Calculated properties

When the Zn-Li pair (Zn_Ga–Li_Ga) in monoclinic Ga2O3 (charge 0, spin 1/2, on the Ga site with 4 O at a mean 1.84 Å and the Ga site with 4 O at a mean 1.84 Å, about C1 symmetry, nucleus: Ga with 6 O at 1.94 to 2.09 Å, 1.98 Å from the atom with the most spin) is calculated with r2SCAN on HSE06 geometries (remark: the isotropic part lacks core polarization; in a test radical the isotropic part was over 25% off the all-electron value), the isotropic ⁶⁹Ga hyperfine coupling a is -55.5 MHz and the axial ⁶⁹Ga hyperfine coupling b (A∥ = a + 2b) is 0.42 MHz.
We ran r2SCAN on HSE06 geometries on the Hf-B pair (Hf_Al–B_Al) in AlN (charge 0, spin 1/2, about C1 symmetry, nucleus: Al with 4 N at 1.85 to 1.90 Å, 3.26 Å from the atom with the most spin) (remark: the isotropic part lacks core polarization) and found that its isotropic ²⁷Al hyperfine coupling a is 49.9 MHz and its axial ²⁷Al hyperfine coupling b (A∥ = a + 2b) is 2.39 MHz.